Computed values

Ag8Al3 (C2/m), V(Al)× (next to 12 Ag), 33-site supercell | PBEsol | N(E) within ~0.4 eV of EF: 0.283 states/eV per atom
La5Ru2 (P-1) | optB88-vdW | N(E) within ~0.4 eV of EF: 0.953 states/eV per atom